DFT results

crystal; system; method; remark; result
Si vacancy near the Si4O5N2/Si(001) interface; 7.7 Å into the Si from interface 1, at a site bonded to 4 Si; HSE06 hybrid DFT; "one site in one model; a broken-symmetry spin state; this method missed its lab check"; "E − Ev of Si for the vertical 0 → -1 transition 0.93 eV; ionic relaxation energy in charge state -1 after a vertical transition from charge state 0 0.22 eV; E − Ev of Si for the vertical -1 → 0 transition 0.52 eV; ionic relaxation energy in charge state 0 after a vertical transition from charge state -1 0.18 eV; ΔQ between the relaxed geometries of charge states 0 and -1 2.6 amu^½ Å"
Si vacancy near the HfO2/Si(001) interface; 3.0 Å into the Si from interface 2, the lower (001) face of Si against HfO2, at a site bonded to 4 Si; HSE06 hybrid DFT; "one site in one model; a broken-symmetry spin state; this method missed its lab check"; "E − Ev of Si for the vertical 0 → -1 transition 1.05 eV; ionic relaxation energy in charge state -1 after a vertical transition from charge state 0 0.31 eV; E − Ev of Si for the vertical -1 → 0 transition 0.46 eV; ionic relaxation energy in charge state 0 after a vertical transition from charge state -1 0.28 eV; ΔQ between the relaxed geometries of charge states 0 and -1 3.0 amu^½ Å"
interstitial hydrogen near the Al2O3/Si(001) heterointerface; 1.0 Å on the a-Al2O3 side of interface 2, the lower (001) face of Si, +1 state bonded to 1 O, -1 state bonded to 1 Si; HSE06 hybrid DFT; "one site in one model; one charge is only metastable; its rebonding leaves an atom further out short of a bond; this method missed its lab check; includes rebonding"; "E − Ev of Si for the vertical 0 → +1 transition -0.12 eV; ionic relaxation energy in charge state +1 after a vertical transition from charge state 0 2.31 eV; ΔQ between the relaxed geometries of charge states +1 and 0 5.9 amu^½ Å"
O vacancy near the interface of HfO2/SiO2 on Si(001) (model 2); depth 1.1 Å into a-HfO2 from the second SiO2–HfO2 interface (interface 3), mixed 2 Hf + 1 Si coordination; HSE06 hybrid DFT; "one site in one model; one charge is only metastable; this method missed its lab check; includes rebonding"; "E − Ev of Si for the vertical +1 → 0 transition 1.33 eV; ionic relaxation energy in charge state 0 after a vertical transition from charge state +1 1.65 eV; ΔQ between the relaxed geometries of charge states +1 and 0 18.2 amu^½ Å"